Compound & System & Theory & Remark & Result \\
\hline
bare amorphous InGaZnO4 & surface Ga atom (bonded to 3 O, and to N of the adsorbate; 1.8 Å below the adsorbate-free surface's top heavy atom) beside intact adsorbed SiMe3(NHSiMe3), coverage 0.86 per nm² & HSE06 ΔSCF on r2SCAN+rVV10 geometries & its lab check passed, but had no case like this; one small patch, and a learned potential made the glass; a bond of the surface opens & core-level Ga 2p3/2 binding-energy shift (relative to the substrate's own line) 0.04 eV \\
hydroxylated α-Al2O3(0001) (15.3 bridging OH/nm²) & Ga atom (bonded to 3 C, and to O of the surface) of intact adsorbed GaMe3, adsorbed at a surface density of 0.73 × 10¹⁴ per cm² & PBEsol ΔSCF on r2SCAN+rVV10 geometries & not checked against measurements & core-level Ga 2p3/2 binding-energy shift (relative to Ga bonded to 3 C in gaseous GaMe3) -2.25 eV \\
bare, unpassivated (10-10) GaN & surface Ga atom (bonded to 3 N, and to N of the adsorbate; 0.1 Å below the adsorbate-free surface's top heavy atom) beside reacted SiMe3(NMe2) (split into C4H12NSi (on Ga and N) and CH3 (on Ga)), adsorbed at a surface density of 1.01 × 10¹⁴ per cm² & HSE06 ΔSCF on r2SCAN+rVV10 geometries & its lab check passed, but had no case like this; other products may be lower & core-level Ga 2p3/2 binding-energy shift (relative to the substrate's own line) 0.19 eV \\
clean NiSi(010) (Pnma setting, b the shortest axis) & Ga atom (in C2H5Ga; bonded to C, and to 2 Ni of the surface) of reacted GaEt3 (split into C2H5Ga (on Ni) and 2 × C2H5 (on Si)), adsorbed at a surface density of 0.89 × 10¹⁴ per cm² & RPBE ΔSCF on r2SCAN+rVV10 geometries & not checked against measurements; the thin slab distorts; the surface is metastable, as it has a lower form; other products may be lower & core-level Ga 2p3/2 binding-energy shift (relative to Ga bonded to 3 C in gaseous GaEt3, after adding the adsorbate-free surface's work function) -1.45 eV \\
GaAs(100)-(2×2), ending in As-S pairs & surface Ga atom (bonded to 3 As and S; 1.5 Å below the surface's top heavy atom; one of 8 alike) & r2SCAN ΔSCF on r2SCAN+rVV10 geometries & its lab check passed, but had no case like this & core-level Ga 2p3/2 binding-energy shift (relative to the substrate's own line) 0.18 eV; initial-state part of the Ga 2p3/2 shift (relative to the substrate's own line) -0.01 eV; final-state (screening) part of the Ga 2p3/2 shift (relative to the substrate's own line) 0.19 eV \\
pristine (010) facet of β-phase Ga2O3 & surface Ga atom (bonded to 4 O; 1.5 Å below the surface's top heavy atom; one of 4 alike) & HSE06 ΔSCF on r2SCAN+rVV10 geometries & its lab check passed, but had no case like this; the surface is metastable, as it has a lower form & core-level Ga 2p3/2 binding-energy shift (relative to the substrate's own line) -0.22 eV \\
β-Si3N4 (0001) facet functionalized with NH2 at 6.0/nm² and NH at 6.0/nm² & Ga atom (bonded to 3 C, and to N of the surface) of intact adsorbed GaEt3, adsorbed at a surface density of 0.67 × 10¹⁴ per cm² & r2SCAN ΔSCF on r2SCAN+rVV10 geometries & not checked against measurements & core-level Ga 2p3/2 binding-energy shift (relative to Ga bonded to 3 C in gaseous GaEt3) -2.93 eV; initial-state part of the Ga 2p3/2 shift (relative to Ga bonded to 3 C in gaseous GaEt3) -1.88 eV; final-state (screening) part of the Ga 2p3/2 shift (relative to Ga bonded to 3 C in gaseous GaEt3) -1.05 eV \\
dried amorphous SiO2, with strained, exposed Si and 1.4 free OH per nm² & Ga atom (in C2H6Ga; bonded to 2 C, and to O of the surface) of reacted GaMe3 (split into C2H6Ga (on O) and CH3 (on Si)), coverage 0.69 per nm² & r2SCAN ΔSCF on r2SCAN+rVV10 geometries & not checked against measurements; one small patch, and a learned potential made the glass; the surface is metastable, as it has a lower form; other products may be lower & core-level Ga 2p3/2 binding-energy shift (relative to Ga bonded to 3 C in gaseous GaMe3) 0.51 eV; initial-state part of the Ga 2p3/2 shift (relative to Ga bonded to 3 C in gaseous GaMe3) 1.07 eV; final-state (screening) part of the Ga 2p3/2 shift (relative to Ga bonded to 3 C in gaseous GaMe3) -0.56 eV \\
hydroxylated (-111) surface of monoclinic HfO2 with 2.3 terminal and 2.3 bridging OH groups per nm² & Ga atom (bonded to 3 C, and to O of the surface) of intact adsorbed GaMe3, adsorbed at a surface density of 0.76 × 10¹⁴ per cm² & PBEsol ΔSCF on r2SCAN+rVV10 geometries & not checked against measurements & core-level Ga 2p3/2 binding-energy shift (relative to Ga bonded to 3 C in gaseous GaMe3) -1.93 eV \\
Ir(111) with one fcc-bound O atom per four top-layer Ir atoms (2×2 periodicity) & Ga atom (bonded to 3 C, and to O of the surface) of intact adsorbed GaEt3, adsorbed at a surface density of 0.98 × 10¹⁴ per cm² & RPBE ΔSCF on r2SCAN+rVV10 geometries & not checked against measurements; at best metastable, as a reacted form is lower & core-level Ga 2p3/2 binding-energy shift (relative to Ga bonded to 3 C in gaseous GaEt3, after adding the adsorbate-free surface's work function) -1.60 eV \\
silicon (100) surface in the 2×1 reconstruction with one chlorine atom bonded to each dimer atom & Ga atom (in C2H6Ga; bonded to 2 C, and to Cl of the surface) of reacted GaMe3 (split into C2H6ClGa (with Cl from the slab, with no bond to the surface) and CH3 (on Si)), adsorbed at a surface density of 0.85 × 10¹⁴ per cm² & PBEsol ΔSCF on r2SCAN+rVV10 geometries & not checked against measurements; other products may be lower & core-level Ga 2p3/2 binding-energy shift (relative to Ga bonded to 3 C in gaseous GaMe3) -0.07 eV \\